Simulation summary

lacunar spinel AlMo4S8 (F-43m) / r2SCAN / lattice vibrational free energy at 50 K 52 meV/atom / lattice vibrational free energy at 100 K 50 meV/atom / lattice vibrational free energy at 200 K 40 meV/atom / lattice vibrational free energy at 298 K 22 meV/atom / lattice vibrational free energy at 600 K -75 meV/atom / lattice vibrational free energy at 1000 K -261 meV/atom
CsCdAsO4 (P21/m) / r2SCAN / lattice vibrational free energy at 50 K 57 meV/atom / lattice vibrational free energy at 100 K 53 meV/atom / lattice vibrational free energy at 200 K 36 meV/atom / lattice vibrational free energy at 298 K 10 meV/atom / lattice vibrational free energy at 600 K -105 meV/atom / lattice vibrational free energy at 1000 K -313 meV/atom
BaY2Se4 (Pnma) / r2SCAN+rVV10 / lattice vibrational free energy at 50 K 23 meV/atom / lattice vibrational free energy at 100 K 18 meV/atom / lattice vibrational free energy at 200 K -6 meV/atom / lattice vibrational free energy at 298 K -41 meV/atom / lattice vibrational free energy at 600 K -193 meV/atom / lattice vibrational free energy at 1000 K -455 meV/atom
SrBi3 (Pm-3m) / r2SCAN+rVV10 / lattice vibrational free energy at 50 K 8 meV/atom / lattice vibrational free energy at 100 K -4 meV/atom / lattice vibrational free energy at 200 K -46 meV/atom / lattice vibrational free energy at 298 K -100 meV/atom / lattice vibrational free energy at 600 K -311 meV/atom / lattice vibrational free energy at 1000 K -650 meV/atom
Na3AsS3 (P213) / r2SCAN / lattice vibrational free energy at 50 K 31 meV/atom / lattice vibrational free energy at 100 K 27 meV/atom / lattice vibrational free energy at 200 K 7 meV/atom / lattice vibrational free energy at 298 K -24 meV/atom / lattice vibrational free energy at 600 K -160 meV/atom / lattice vibrational free energy at 1000 K -400 meV/atom
Rb2CaP2O6 (R-3m) / r2SCAN / lattice vibrational free energy at 50 K 73 meV/atom / lattice vibrational free energy at 100 K 70 meV/atom / lattice vibrational free energy at 200 K 57 meV/atom / lattice vibrational free energy at 298 K 37 meV/atom / lattice vibrational free energy at 600 K -60 meV/atom / lattice vibrational free energy at 1000 K -243 meV/atom
double perovskite Ba2YSbO6 / r2SCAN / lattice vibrational free energy at 50 K 55 meV/atom / lattice vibrational free energy at 100 K 52 meV/atom / lattice vibrational free energy at 200 K 39 meV/atom / lattice vibrational free energy at 298 K 17 meV/atom / lattice vibrational free energy at 600 K -87 meV/atom / lattice vibrational free energy at 1000 K -282 meV/atom
VCl3 (P-1) / r2SCAN+U+rVV10 / lattice vibrational free energy at 50 K 38 meV/atom / lattice vibrational free energy at 100 K 35 meV/atom / lattice vibrational free energy at 200 K 19 meV/atom / lattice vibrational free energy at 298 K -8 meV/atom / lattice vibrational free energy at 600 K -129 meV/atom / lattice vibrational free energy at 1000 K -350 meV/atom
BiMgVO5 (P21/c) / r2SCAN / lattice vibrational free energy at 50 K 68 meV/atom / lattice vibrational free energy at 100 K 66 meV/atom / lattice vibrational free energy at 200 K 56 meV/atom / lattice vibrational free energy at 298 K 39 meV/atom / lattice vibrational free energy at 600 K -51 meV/atom / lattice vibrational free energy at 1000 K -224 meV/atom
apatite-type Ba10(PO4)6S / r2SCAN / lattice vibrational free energy at 50 K 72 meV/atom / lattice vibrational free energy at 100 K 69 meV/atom / lattice vibrational free energy at 200 K 56 meV/atom / lattice vibrational free energy at 298 K 34 meV/atom / lattice vibrational free energy at 600 K -66 meV/atom / lattice vibrational free energy at 1000 K -252 meV/atom
Ca2GeBr6 (P-31m) / r2SCAN+rVV10 / lattice vibrational free energy at 50 K 20 meV/atom / lattice vibrational free energy at 100 K 13 meV/atom / lattice vibrational free energy at 200 K -15 meV/atom / lattice vibrational free energy at 298 K -55 meV/atom / lattice vibrational free energy at 600 K -221 meV/atom / lattice vibrational free energy at 1000 K -501 meV/atom
Sr2YOsO6 (P21/c) / r2SCAN / lattice vibrational free energy at 50 K 57 meV/atom / lattice vibrational free energy at 100 K 55 meV/atom / lattice vibrational free energy at 200 K 43 meV/atom / lattice vibrational free energy at 298 K 23 meV/atom / lattice vibrational free energy at 600 K -76 meV/atom / lattice vibrational free energy at 1000 K -263 meV/atom
hexagonal close-packed Zr / r2SCAN / lattice vibrational free energy at 50 K 24 meV/atom / lattice vibrational free energy at 100 K 19 meV/atom / lattice vibrational free energy at 200 K -4 meV/atom / lattice vibrational free energy at 298 K -38 meV/atom / lattice vibrational free energy at 600 K -188 meV/atom / lattice vibrational free energy at 1000 K -446 meV/atom
Ca2BiCrO6 (P21/m) / r2SCAN+U / lattice vibrational free energy at 50 K 60 meV/atom / lattice vibrational free energy at 100 K 59 meV/atom / lattice vibrational free energy at 200 K 49 meV/atom / lattice vibrational free energy at 298 K 32 meV/atom / lattice vibrational free energy at 600 K -57 meV/atom / lattice vibrational free energy at 1000 K -233 meV/atom
BaCu2(AsO4)2 (P21/c) / r2SCAN / lattice vibrational free energy at 50 K 68 meV/atom / lattice vibrational free energy at 100 K 65 meV/atom / lattice vibrational free energy at 200 K 54 meV/atom / lattice vibrational free energy at 298 K 35 meV/atom / lattice vibrational free energy at 600 K -58 meV/atom / lattice vibrational free energy at 1000 K -237 meV/atom
BiTiNbO6 (P1) / r2SCAN / lattice vibrational free energy at 50 K 64 meV/atom / lattice vibrational free energy at 100 K 62 meV/atom / lattice vibrational free energy at 200 K 52 meV/atom / lattice vibrational free energy at 298 K 34 meV/atom / lattice vibrational free energy at 600 K -57 meV/atom / lattice vibrational free energy at 1000 K -234 meV/atom
GdBi2O4Br (P4/mmm) / r2SCAN / lattice vibrational free energy at 50 K 45 meV/atom / lattice vibrational free energy at 100 K 42 meV/atom / lattice vibrational free energy at 200 K 25 meV/atom / lattice vibrational free energy at 298 K 0.0 meV/atom / lattice vibrational free energy at 600 K -118 meV/atom / lattice vibrational free energy at 1000 K -333 meV/atom
GdVO3 (Pnma) / r2SCAN+U / lattice vibrational free energy at 50 K 64 meV/atom / lattice vibrational free energy at 100 K 62 meV/atom / lattice vibrational free energy at 200 K 53 meV/atom / lattice vibrational free energy at 298 K 37 meV/atom / lattice vibrational free energy at 600 K -49 meV/atom / lattice vibrational free energy at 1000 K -220 meV/atom
La2OSeF2 (R-3m) / r2SCAN / lattice vibrational free energy at 50 K 39 meV/atom / lattice vibrational free energy at 100 K 36 meV/atom / lattice vibrational free energy at 200 K 20 meV/atom / lattice vibrational free energy at 298 K -6 meV/atom / lattice vibrational free energy at 600 K -127 meV/atom / lattice vibrational free energy at 1000 K -345 meV/atom
BaGeP2 (I-42d) / r2SCAN+rVV10 / lattice vibrational free energy at 50 K 34 meV/atom / lattice vibrational free energy at 100 K 30 meV/atom / lattice vibrational free energy at 200 K 10 meV/atom / lattice vibrational free energy at 298 K -20 meV/atom / lattice vibrational free energy at 600 K -154 meV/atom / lattice vibrational free energy at 1000 K -391 meV/atom
Sr2Mn2O5 (Pbam) / r2SCAN+U / lattice vibrational free energy at 50 K 58 meV/atom / lattice vibrational free energy at 100 K 56 meV/atom / lattice vibrational free energy at 200 K 47 meV/atom / lattice vibrational free energy at 298 K 29 meV/atom / lattice vibrational free energy at 600 K -65 meV/atom / lattice vibrational free energy at 1000 K -245 meV/atom
LiMn3(HSeO3)6(SeO3)2 (R-3) / r2SCAN+U / lattice vibrational free energy at 50 K 103 meV/atom / lattice vibrational free energy at 100 K 101 meV/atom / lattice vibrational free energy at 200 K 91 meV/atom / lattice vibrational free energy at 298 K 74 meV/atom / lattice vibrational free energy at 600 K -8 meV/atom / lattice vibrational free energy at 1000 K -167 meV/atom
Sr3Te2S (I4/mmm) / r2SCAN+rVV10 / lattice vibrational free energy at 50 K 20 meV/atom / lattice vibrational free energy at 100 K 14 meV/atom / lattice vibrational free energy at 200 K -13 meV/atom / lattice vibrational free energy at 298 K -52 meV/atom / lattice vibrational free energy at 600 K -215 meV/atom / lattice vibrational free energy at 1000 K -491 meV/atom
Cd2TeSe (P-4m2) / r2SCAN+rVV10 / lattice vibrational free energy at 50 K 19 meV/atom / lattice vibrational free energy at 100 K 11 meV/atom / lattice vibrational free energy at 200 K -19 meV/atom / lattice vibrational free energy at 298 K -61 meV/atom / lattice vibrational free energy at 600 K -233 meV/atom / lattice vibrational free energy at 1000 K -521 meV/atom